First-principles data

hydroxylated monoclinic ZrO2(-111), with 4.5 bridging OH per nm², surface Zr atom (bonded to 7 O; 1.6 Å below the adsorbate-free surface's top heavy atom) beside reacted H2S (split into SH (on Zr) and H (on O)), coverage 0.75 per nm² by r²SCAN ΔSCF on r²SCAN+rVV10 geometries (remark: its lab check passed, but had no case like this; other products may be lower; less sure for a transition metal in a compound) => core-level Zr 3d5/2 binding-energy shift (relative to the substrate's own line) -0.21 eV, initial-state part of the Zr 3d5/2 shift (relative to the substrate's own line) -0.34 eV, final-state (screening) part of the Zr 3d5/2 shift (relative to the substrate's own line) 0.13 eV